Task: estimate the r2SCAN+rVV10 result for RuNi4Al5(110) surface (space group P4/mmm, tetragonal) (8.3 Å film).
Answer: surface formation energy 2.10 J/m2

Q: What does vdW-DF-cx give for Cl incorporated on the S sublattice in β-HgS (1 in 16) (remark: doubtful: it includes the strain energy of another functional's geometry)?
A: The substitution energy is 0.22 eV.